Formula  Space group  System  Functional  Result
HgZn2Te3  Cc  (010) surface, 19.8 Å film  HSE06 hybrid DFT  mean distance to the nearest neighbour 2.668 Å; distance between the film's outermost nuclei 18.11 Å; shortest distance between two atoms 2.592 Å
Ag2GeS2Se (110)  Cmc21, #36  film 12.0 angstroms in thickness  HSE06 hybrid DFT  ionization energy 6.35 eV